First-principles data

| crystal | symmetry | case | functional | remark | result |
|---|---|---|---|---|---|
| Al$_3$Ni$_2$ | I4/mmm | - | PBEsol+DMFT | - | largest lasting moment of a d shell in the paramagnet 0.000 μB; largest instantaneous moment of a d shell 0.926 μB; mass enhancement of the quasiparticles 1.101 |
| VSe2 | P42/mnm | - | PBEsol+DMFT | - | largest lasting moment of a d shell in the paramagnet 0.547 μB; largest instantaneous moment of a d shell 1.917 μB; mass enhancement of the quasiparticles 1.547 |
| Co$_2$FeLa | R$\bar{3}$m | - | PBEsol+DMFT | - | largest lasting moment of a d shell in the paramagnet 1.932 μB; largest instantaneous moment of a d shell 2.425 μB |
| TaRhP | P-62m | - | PBEsol+DMFT | - | largest lasting moment of a d shell in the paramagnet 0.035 μB; largest instantaneous moment of a d shell 1.198 μB; mass enhancement of the quasiparticles 1.023 |
| PbNi$_3$ | Pm$\bar{3}$m | lattice fixed to that of Pt$_3$Pb | PBEsol+DMFT | - | largest lasting moment of a d shell in the paramagnet 0.308 μB; largest instantaneous moment of a d shell 1.019 μB; mass enhancement of the quasiparticles 2.680 |
| GaFeMg | I4mm | - | PBEsol+DMFT | not the ground state | largest lasting moment of a d shell in the paramagnet 0.779 μB; largest instantaneous moment of a d shell 1.838 μB; mass enhancement of the quasiparticles 1.970 |
| Nb$_2$CaO$_6$ | C2/m | lattice fixed to that of SrNb$_2$O$_6$ | PBEsol+DMFT | - | largest lasting moment of a d shell in the paramagnet 0.019 μB; largest instantaneous moment of a d shell 1.370 μB |
| Ni$_2$SrAs$_2$ | I4/mmm | (100) in-plane biaxial strain of +3% | PBEsol+DMFT | - | largest lasting moment of a d shell in the paramagnet 0.070 μB; largest instantaneous moment of a d shell 0.977 μB; mass enhancement of the quasiparticles 1.271 |
| Ni$_2$B | I4/mcm | at 8 gigapascals | PBEsol+DMFT | - | largest lasting moment of a d shell in the paramagnet 0.070 μB; largest instantaneous moment of a d shell 1.036 μB; mass enhancement of the quasiparticles 1.339 |
| Pd$_2$MgO$_3$ | C2/m | lattice fixed to that of MgNi$_2$O$_3$ | PBEsol+DMFT | - | largest lasting moment of a d shell in the paramagnet 0.478 μB; largest instantaneous moment of a d shell 1.220 μB; mass enhancement of the quasiparticles 2.088 |
| ordered Hf$_{0.5}$Ti$_{0.5}$B$_2$ | P6/mmm | periodic 2/2 multilayer | PBEsol+DMFT | - | largest lasting moment of a d shell in the paramagnet 0.000 μB; largest instantaneous moment of a d shell 1.550 μB; mass enhancement of the quasiparticles 1.053 |
| Nb$_2$VCN$_2$ | I4/mmm | lattice fixed to that of TiNb$_2$CN$_2$ | PBEsol+DMFT | - | largest lasting moment of a d shell in the paramagnet 0.485 μB; largest instantaneous moment of a d shell 1.849 μB; mass enhancement of the quasiparticles 1.395 |
| Al$_2$RuPt | Fm$\bar{3}$m | - | PBEsol+DMFT | - | largest lasting moment of a d shell in the paramagnet 0.085 μB; largest instantaneous moment of a d shell 1.352 μB; mass enhancement of the quasiparticles 1.103 |
| HfNbWC2 | R3m | - | PBEsol+DMFT | - | largest lasting moment of a d shell in the paramagnet 0.000 μB; largest instantaneous moment of a d shell 1.654 μB; mass enhancement of the quasiparticles 1.009 |
| NiK$_2$Br$_5$ | I4mm | - | PBEsol+DMFT | - | largest lasting moment of a d shell in the paramagnet 1.042 μB; largest instantaneous moment of a d shell 1.405 μB |
| SnTiSSe$_3$ | P3m1 | at 1.5 gigapascals | PBEsol+DMFT | - | largest lasting moment of a d shell in the paramagnet 0.054 μB; largest instantaneous moment of a d shell 1.437 μB |